Simulation summary

crystal; space group; system; theory; result
orthorhombic ordered Mg0.75Zn0.25Te; Pmm2; (100)-oriented surface; r2SCAN+rVV10; surface energy per unit area 0.45 J m-2
hexagonal Y2Ni12As7; P-6; -; r2SCAN+rVV10; V/N 13.4 A^3/atom